Computed values

According to r2SCAN meta-GGA, an interstitial potassium atom in a-O0.6667Ge0.3333 (site average, Fermi energy at the valence-band edge, relative to body-centred cubic potassium) (remark: the same calculation in HSE06 failed its lab check; a learned potential made the glass; only 3 of 6 sites gave a value) has a defect formation energy E_f in the 0 charge state of -1.70 eV.

According to r2SCAN meta-GGA, an interstitial boron atom in a-O0.6Zn0.2Sn0.2 (averaged over sites, EF = E_VBM, μ_B from α-rhombohedral B) (remark: the same calculation in HSE06 failed its lab check; a learned potential made the glass) has a defect formation energy E_f in the +3 charge state of -6.71 eV.

At the r²SCAN+rVV10 level, a-Hf0.58Al0.25Ta0.17O1.96 (remark: a learned potential made the glass) shows a clamped-ion relative permittivity of 4.10 and a static permittivity εs of 18.4.

At the r²SCAN+rVV10 level, a-Hf0.8Ba0.2O1.8 (remark: a learned potential made the glass) shows a density ρ of 8.40 g/cm^3.

At the a learned potential level, a-Al0.34Sr0.27Si0.2Mg0.19O1.37 shows a density ρ of 3.284 g/cm^3, a number density of atoms of 72.109 atoms/nm³ and an average cation CN of 4.972.

According to r²SCAN+rVV10, amorphous Ge30Sb21S49 (remark: a learned potential made the glass) has a harmonic vibrational heat capacity per unit mass at 100 K of 0.236 J/(g K), a harmonic vibrational heat capacity per unit mass at 150 K of 0.297 J/(g K), a harmonic vibrational heat capacity per unit mass at 200 K of 0.332 J/(g K), a harmonic vibrational heat capacity per unit mass at 250 K of 0.351 J/(g K), a harmonic vibrational heat capacity per unit mass at 300 K of 0.363 J/(g K) and a harmonic vibrational heat capacity per unit mass at 400 K of 0.377 J/(g K).

At the r²SCAN+rVV10 level, a-Ge0.42Te0.2S0.38 (remark: a learned potential made the glass; its conductivities tend to be high) shows a glass-limit thermal conductivity at 300 K from Cahill's formula of 0.33 W/mK, a glass-limit thermal conductivity from Cahill's formula for T ≫ ΘD of 0.34 W/mK, a longitudinal acoustic velocity of 2.69 km s⁻¹ and a shear wave speed of 1.47 km s⁻¹.

According to r²SCAN+rVV10, a-Ge0.29As0.34S0.37 (remark: a learned potential made the glass) has a clamped-ion relative permittivity of 8.50 and a static permittivity εs of 11.6.

At the r²SCAN+rVV10 level, amorphous Si53Al40Zr7 oxide (remark: a learned potential made the glass) shows a glass-limit thermal conductivity at 300 K from Cahill's formula of 1.1 W/mK, a glass-limit thermal conductivity from Cahill's formula for T ≫ ΘD of 1.3 W/mK, a longitudinal acoustic velocity of 6.14 km s⁻¹ and a shear wave speed of 3.63 km s⁻¹.

At the HSE06 hybrid DFT level, a-Si0.51Al0.39Ti0.1O1.805 (remark: a learned potential made the glass) shows a computed electronic gap counting tail states of 4.260 eV.

According to r²SCAN+rVV10, amorphous Ge40As17Se43 (remark: a learned potential made the glass) has a clamped-ion relative permittivity of 10.8 and a static permittivity εs of 17.5.

At the r²SCAN+rVV10 level, a-Ag0.05Ge0.17Se0.5S0.28 (remark: a learned potential made the glass) shows an average Ag Born effective charge Z* of 0.88 e, an average Ge Born effective charge Z* of 2.53 e, an average S Born effective charge Z* of -0.94 e and an average Se Born effective charge Z* of -0.42 e.

At the r²SCAN+rVV10 level, a-Ge0.19Sb0.17Se0.64 (remark: a learned potential made the glass; its conductivities tend to be high) shows a glass-limit thermal conductivity at 300 K from Cahill's formula of 0.24 W/mK, a glass-limit thermal conductivity from Cahill's formula for T ≫ ΘD of 0.25 W/mK, a longitudinal acoustic velocity of 2.11 km s⁻¹ and a shear wave speed of 1.13 km s⁻¹.

According to r²SCAN+rVV10, a-Ti0.85Bi0.15O1.925 (remark: a learned potential made the glass) has an average Bi Born effective charge Z* of 4.77 e, an average O Born effective charge Z* of -2.72 e and an average Ti Born effective charge Z* of 5.35 e.

At the r2SCAN meta-GGA level, a-HfZrOxNy (Hf:Zr = 59:41, O:N = 73:27) (remark: a learned potential made the glass) shows an ε(0) of 23.293.

At the r2SCAN meta-GGA level, amorphous Ni50B33W17 (remark: a learned potential made the glass; not converged) shows a Seebeck coefficient at 300 K of 2.4 μV K⁻¹.